Calculated properties

alpha-Bi(11-20) surface, 9.0 Å thin film / PBE+D3(BJ) (remark: doubtful) / density of states within about 0.2 eV of the Fermi level 0.249 states/eV per atom
CoRh, (100) slab, t_film ≈ 8 Å, surface ∥ parent {0001}_hex, Ni replacing the outermost Co / AM05 / density of states within about 0.2 eV of the Fermi level 1.593 states/eV per atom / spin polarisation near the Fermi level -10.24 % / largest spin moment on one atom 1.812 μB
CrB4 (Immm), (110) surface, 9.7 Å film / PBE (remark: doubtful) / density of states within about 0.2 eV of the Fermi level 0.325 states/eV per atom
TiPdSi2 (Pmc21) / r2SCAN / density of states within about 0.2 eV of the Fermi level 0.388 states/eV per atom